First-principles data

We ran HSE06+D3(BJ) on RaAl2Br6 (R3) and found that its calculated energy band gap is 4.29 eV.